At the DFT (r2SCAN) level, Ca2Ni4GaP3 (space group P-4m2) shows a modulus of rigidity of 58.9 GPa, an E-modulus of 153 GPa, a Poisson's ratio (μ) of 0.30, a calculated density of 5.45 g/cm^3, a bulk modulus (K) of 125 GPa and a Ranganathan–Ostoja-Starzewski anisotropy index of 0.35.

At the DFT (r2SCAN) level, La2Mg4RuPd (space group Amm2) shows a Pd 4d orbital occupancy per atom of 9.5 and a band center ε_4d − EF of occupied Pd states of -3.37 eV.